{"formula": "bare Pt(111) slab", "case": "surface Pt atom (bonded to 9 Pt, and to Cl of the adsorbate; level with the adsorbate-free surface's top heavy atom; one of 3 alike) beside reacted HCl (split into Cl (on Pt) and H (on Pt)), θ = 0.94 nm⁻²", "xc": "r2SCAN ΔSCF on r2SCAN+rVV10 geometries", "remark": "other products may be lower", "core-level Pt 4f7/2 binding energy (from the Fermi level, calibrated to one measured line) [eV]": 70.98, "core-level Pt 4f7/2 binding-energy shift (relative to the substrate's own line) [eV]": -0.08, "initial-state part of the Pt 4f7/2 shift (relative to the substrate's own line) [eV]": -0.21, "final-state (screening) part of the Pt 4f7/2 shift (relative to the substrate's own line) [eV]": 0.13}